tetragonal F2 Mg5 S4 (P-4m2, No. 115) by PBE => calculated minimum direct energy gap 3.39 eV